ωB97M-V//ωB97X-D3(BJ) run on electron-capture-induced dissociation of vapor-phase B(CF3) into CF3 and B⁻ (remark: not checked against measurements) finished: thermochemical threshold energy at 0 K = 3.13 eV